DFT results

With r2SCAN, we obtain for cubic AlCuNiSc [F-43m] a density of states at the Fermi energy of 0.55 per eV per atom. Calculations on orthorhombic Cr3V4W [Pmmm] with r2SCAN yield a N_3d(EF) of V in states/(eV·V atom) of 0.81, a N_5d(EF) of W in states/(eV·W atom) of 0.57 and a N_3d(EF) of Cr in states/(eV·Cr atom) of 0.78.